DFT results

ZnTiF6 (R-3) was studied in r2SCAN+U, where its ΔH_f equals -3.3 eV per atom.
Within r2SCAN+U+rVV10, tetragonal KCoO₂ (P4/nmm) is found to have a theoretical direct band gap of 1.89 eV.
Within r2SCAN+rVV10, monoclinic CsCr₃As₃ (P2₁/m) (non-spin-polarized) is found to have an atomic volume of 23 Å³/atom.
tetragonal KSnF₄ (P4/mmm) was studied in PBE, where its density equals 4.07 g/cm³, its formation energy ΔE_cp relative to the most competing phases equals 201 meV/atom, its cohesive energy of the solid equals 3.87 eV per atom and its density of states at the Fermi level equals 0.22 per eV per atom.